PtPdGeSi(100) (Pmn2<sub>1</sub>) (7.2 Å thin film) was studied in SCAN, where its calculated E<sub>g</sub> equals 0.00 eV. Within PBE, Ga substituting for Cd (site 1 of 2) in Mg2Cd3ZnTe6 (P2) (1 in 6) is found to have an a of 6.541 Å, a lattice constant b of 6.528 Å, a c-axis length of 10.23 Å, a mean distance between the dopant and its 4 nearest neighbours of 2.827 Å and a relative change in volume per atom of 0.010 %. Within MACE-MPA-0 (machine-learned potential), SnGe<sub>2</sub>O<sub>6</sub>(001) (C2/c) (7.9 Å thin film) is found to have a γ<sub>surf</sub> of 1.26 J/m2. Within PBEsol, Sb at the Si position (9-fold site) in pentatantalum trisilicide (Fmmm) (substitution level 1/12) is found to have a density of states within about 0.4 eV of the Fermi energy of 0.396 states/eV per atom. Nb<sub>3</sub>Mo<sub>3</sub>N<sub>4</sub> (P4mm) was studied in PBEsol, where its a equals 3.021 Å and its c-axis length equals 12.48 Å. A neutral vacant S site (site 1 of 8) in CdHgZn<sub>6</sub>S<sub>8</sub> (P3m1) (48-site supercell) was studied in HSE06@PBE, where its calculated width of the largest electronic gap close to E<sub>F</sub> equals 1.828 eV and its calculated E<sub>gap</sub> (HOMO-LUMO) equals 1.828 eV. IrRh2Co9 (P-62m) was studied in PBE, where its crystallographic density D<sub>x</sub> equals 10.72 g/cm³, its average nearest-neighbor distance ⟨d<sub>NN</sub>⟩ equals 2.500 Å, its a equals 4.502 Å, its c-axis length equals 8.192 Å, its average nearest-neighbor distance around Ir (CN = 12) equals 2.604 Å and its average nearest-neighbor distance around Rh (CN = 12) equals 2.605 Å. IrNiSi<sub>2</sub>(110) (Pmm2) (6.7 Å thin film) was studied in LDA, where its E<sub>vac</sub> − E<sub>F</sub> equals 4.99 eV. Tl<sub>3</sub>InGa<sub>2</sub>C<sub>3</sub>(10-10) (P-62m) (5.3 Å thin film) was studied in PBEsol, where its EA equals 3.63 eV. K<sub>2</sub>CdZnBi<sub>2</sub>(11-20) (P-6m2) (9.6 Å thin film) was studied in PBE (remark: doubtful: it includes the strain energy of another functional's geometry), where its γ<sub>surf</sub> equals 0.29 J/m2. Within HSE06@PBE, calcium nitride fluoride(11-20) (R-3m) (5.3 Å thin film) is found to have a calculated E<sub>g</sub> of 1.23 eV. A neutral Zn vacancy in NaZnAs (P4/nmm) (under +2.25% of biaxial strain in the (001) plane, 24-atom cell) was studied in PBEsol, where its average outward breathing displacement of the defect's nearest neighbours equals 0.002 Å and its greatest distance moved by any host atom equals 0.113 Å. RbKCl<sub>2</sub>(11-20) (R-3m) (6.8 Å thin film) was studied in PBE+D3(BJ) (remark: doubtful: it includes the strain energy of another functional's geometry), where its γ<sub>surf</sub> equals 0.35 J/m2. Within PBEsol, Ru2GeSi (P21) is found to have a formation enthalpy of -0.50 eV/atom. Within PBE, the (001) surface of Ni (Fm-3m) (5.2 Å film) (remark: doubtful: it includes the strain energy of another functional's geometry) is found to have a γ<sub>surf</sub> of 2.21 J/m2. As measured, Ni (Fm-3m) has a mean surface energy of 1.73 J/m². Within PBE, the (11-20) surface of δ-WN (P-6m2) (10.0 Å film) is found to have a density of states within about 0.2 eV of the Fermi energy of 0.455 states/eV per atom.